Calculations on SnTaS2 (space group P63/mmc) with r²SCAN yield a second-order elastic constant C11 of 169 GPa, a second-order elastic constant C12 of 53.8 GPa, a second-order elastic constant C13 of 20.1 GPa, a second-order elastic constant C33 of 189 GPa and a second-order elastic constant C44 of 11.2 GPa.
Calculations on CuGaCr4Te8 (space group F-43m) with r2SCAN+rVV10 yield a Cu 3d projected DOS at the Fermi level (states/eV per Cu atom) of 0.053, a Ga 4s projected DOS at the Fermi level (states/eV per Ga atom) of 0.044, a Ga 4p projected DOS at the Fermi level (states/eV per Ga atom) of 0.021, a Cr 3d projected DOS at the Fermi level (states/eV per Cr atom) of 0.037, a Te 5s projected DOS at the Fermi level (states/eV per Te atom) of 0.002 and a Te 5p projected DOS at the Fermi level (states/eV per Te atom) of 0.10.
With r²SCAN, we obtain for Mg3CuZn8 (space group R3m) a L* value of 90, a colour parameter a* of -1, a CIELAB b* of -1 and a colour coordinate C* (CIELAB) of 1.
With r²SCAN, we obtain for FeRu3 (space group Pmmn, orthorhombic) an EFG V_zz (Fe) of -0.81 ×10²¹ V/m² and an asymmetry parameter of the electric field gradient at Fe of 0.43.
Calculations on LaTa2Ge2 (space group I4/mmm, tetragonal) with r²SCAN yield a volume of 21 Å³/atom.
Calculations on C24H32CdN4O14S2 (space group P-1, triclinic) with r2SCAN+rVV10 yield a second-order elastic constant C24 of -19.6 GPa, a second-order elastic constant C25 of 7.3 GPa, a second-order elastic constant C26 of -17.9 GPa, a second-order elastic constant C34 of -7.2 GPa, a second-order elastic constant C35 of 3.4 GPa and a second-order elastic constant C36 of -4.6 GPa.
Calculations on TaW4Mo (space group P21/m, monoclinic) with r²SCAN yield a width of the photon-energy range with hyperbolic dispersion of 0.00 eV and an average interband ε₂ between 800 and 2500 nm of 30.
Calculations on NpAm4O10 (space group I4/mmm, tetragonal) with r²SCAN yield a Np spin moment magnitude (with SOC) of 2.19 μ_B, an Am spin moment magnitude (with SOC) of 4.70 μ_B, an O spin moment magnitude (with SOC) of 0.11 μ_B and a total spin moment (SOC included) of 22.23 μB per formula unit.